Calculated properties

monoclinic BeZn3Se4 (Pm, monoclinic), (010) in-plane biaxial strain of +2.4%; r2SCAN; cell volume per atom 22.0 Å^3/atom
tetragonal LiNa2AgI4 (I-42m, tetragonal); HSE06; theoretical VBM–CBM gap 4.14 eV
tetragonal thallium metaniobate (TlNbO3) (P4mm, tetragonal); MS2 (remark: doubtful: it includes the strain energy of another functional's geometry); E_f -2.09 eV/atom
tetragonal Cs2ZnSiTe4 (I-42m, tetragonal); DD-r2SCANH; theoretical lowest direct band-gap energy E_dir 2.921 eV